DFT results

r²SCAN predicts that LaPdAl [Pbcm, orthorhombic] has a colour CIELAB (L*) of 80, a colour CIELAB (a*) of 0.00, a colour CIELAB (b*) of 7 and a colour CIELAB (C*) of 7. r²SCAN predicts that Ba2RuIrGa6 [Fm-3m, cubic] has a colour CIELAB (L*) of 73, a colour CIELAB (a*) of 0.00, a colour CIELAB (b*) of -1 and a colour CIELAB (C*) of 1. r²SCAN gives CrNiRuAl [F-43m, cubic] a colour CIELAB (L*) of 77, a colour CIELAB (a*) of 1, a colour CIELAB (b*) of -2 and a colour CIELAB (C*) of 2. r²SCAN predicts that Ni4RuAl5 [P4/mmm, tetragonal] has a colour CIELAB (L*) of 73, a colour CIELAB (a*) of -4, a colour CIELAB (b*) of 2 and a colour CIELAB (C*) of 4. r²SCAN predicts that Sr3Ga8 [Immm] has a colour CIELAB (L*) of 78, a colour CIELAB (a*) of 3, a colour CIELAB (b*) of 1 and a colour CIELAB (C*) of 3. r2SCAN+rVV10 gives SnBiAs2 [R3m, rhombohedral] a colour CIELAB (L*) of 80, a colour CIELAB (a*) of 0.00, a colour CIELAB (b*) of -4 and a colour CIELAB (C*) of 4. r²SCAN gives Ca2PaIr2 [C2/c] a colour CIELAB (L*) of 75, a colour CIELAB (a*) of 1, a colour CIELAB (b*) of 1 and a colour CIELAB (C*) of 2. r²SCAN predicts that Pd8Se2S [C2/m, monoclinic] has a colour CIELAB (L*) of 78, a colour CIELAB (a*) of 1, a colour CIELAB (b*) of 2 and a colour CIELAB (C*) of 2. r2SCAN+rVV10 predicts that BaHfSb2 [R-3m, rhombohedral] has a colour CIELAB (L*) of 66, a colour CIELAB (a*) of 9, a colour CIELAB (b*) of -2 and a colour CIELAB (C*) of 9. r²SCAN predicts that HfTaNb14 [Cmmm] has a colour CIELAB (L*) of 77, a colour CIELAB (a*) of 3, a colour CIELAB (b*) of -2 and a colour CIELAB (C*) of 3. r²SCAN predicts that AgSeF6 [Fm-3m, cubic] has a colour CIELAB (L*) of 73, a colour CIELAB (a*) of 30, a colour CIELAB (b*) of 113 and a colour CIELAB (C*) of 117. r²SCAN gives Tb2Ni5C3 [P4/mbm, tetragonal] a colour CIELAB (L*) of 73, a colour CIELAB (a*) of 4, a colour CIELAB (b*) of 5 and a colour CIELAB (C*) of 7. r²SCAN predicts that Ca2Ni2Sn3 [C2/m, monoclinic] has a colour CIELAB (L*) of 77, a colour CIELAB (a*) of -2, a colour CIELAB (b*) of 8 and a colour CIELAB (C*) of 8. r²SCAN gives L11 PtAg a colour CIELAB (L*) of 82, a colour CIELAB (a*) of 2, a colour CIELAB (b*) of 8 and a colour CIELAB (C*) of 8. r2SCAN+rVV10 predicts that Ba4In6Bi7 [Im-3m] has a colour CIELAB (L*) of 82, a colour CIELAB (a*) of -1, a colour CIELAB (b*) of 0.00 and a colour CIELAB (C*) of 1. r²SCAN predicts that YMgZnGa [F-43m] has a colour CIELAB (L*) of 81, a colour CIELAB (a*) of -3, a colour CIELAB (b*) of -3 and a colour CIELAB (C*) of 4.